Simulation summary

| Formula | System | Theory | Remark | log10 of the net turnover frequency in s⁻¹ at 150 °C, neglecting competing reactions | log10 of the net turnover frequency in s⁻¹ at 250 °C, neglecting competing reactions | log10 of the net turnover frequency in s⁻¹ at 350 °C, neglecting competing reactions |
|---|---|---|---|---|---|---|
| amorphous SiO2 with 4.1 OH per nm² | reaction [C4H11O2Si]* + Ru(tmm)(CO)3 → [C4H11O2Si]Ru(tmm)(CO)2* + CO (Ru(tmm)(CO)3 = tricarbonyl(trimethylenemethane)ruthenium) at a full inhibitor layer of butyltrihydroxysilane (bound by Si(nBu)(OH)3 + H* → SiC4H11O2* + H2O; 2.8 per nm²), 1.45 nm² cell, gas at 10 Pa | transition-state theory on r²SCAN+rVV10 | not checked against measurements; an unconfirmed saddle; one patch of a glass that a learned potential made; the separated products may be too high; the slab has a lower form; with estimated vibrations | -14.5 | -12.1 | -10.4 |